An O atom (bonded to 3 Ga at 1.86 to 1.93 Å) in a-InGaZnO4 (cooling rate 3 K/ps) (pristine, quenched model 2) was studied in r²SCAN with semicore states (remark: such values missed their lab check; a learned potential made the glass), where its quadrupole coupling C_Q of ¹⁷O equals 6.37 MHz.